{"formula": "O dangling bond (backed by two Al) with F in place of the O near the interface of amorphous Al2O3 on monolayer MoS2", "case": "1.7 Å from interface 1 on the amorphous Al2O3 side", "xc": "r²SCAN+rVV10", "remark": "one site in one model; shallow levels aren't counted", "q (stable for all EF in the 1L-MoS2 gap) [e]": 0.00}
{"formula": "V_O–2H complex near the a-SiO2/monolayer MoS2 interface", "case": "1.8 Å from interface 1 on the amorphous SiO2 side", "xc": "r²SCAN+rVV10", "remark": "one site in one model; shallow levels aren't counted", "q (stable for all EF in the 1L-MoS2 gap) [e]": 0.00}